We ran harmonic transition-state theory on rev-vdW-DF2 on the reaction Ru(cyclo[CCHCHCHCH])(Cp)* → Ru(Cp)* + cyclo[CCHCHCHCH]* on Ru(10-11) (remark: this method missed its lab check on barriers) and found that its lg(k_fwd/s⁻¹) at 200 °C is 7.0, its lg(k_fwd/s⁻¹) at 300 °C is 8.0, its lg(k_fwd/s⁻¹) at 400 °C is 8.7 and its log₁₀(k_−1/s⁻¹), reverse step, per site with θ = 1 for each reacting adsorbate, T = 300 °C is 7.0.
When the reaction Mo((CH3)3CN)2(N(CH3)2)2* + H* → Mo((CH3)3CN)2(N(CH3)2)* + HN(CH3)2* on Mo(111) is calculated with harmonic transition-state theory on optB88-vdW//rev-vdW-DF2 (remark: the same calculation in rev-vdW-DF2 missed its lab check on barriers; only an estimate, as no saddle converged), the log10 of the site-normalized forward rate constant in s⁻¹ at unit coverages, 200 °C is 12.5, the log10 of the site-normalized forward rate constant in s⁻¹ at unit coverages, 300 °C is 12.6, the log10 of the site-normalized forward rate constant in s⁻¹ at unit coverages, 400 °C is 12.6 and the log₁₀(k_−1/s⁻¹), reverse step, per site with θ = 1 for each reacting adsorbate, T = 300 °C is 1.0.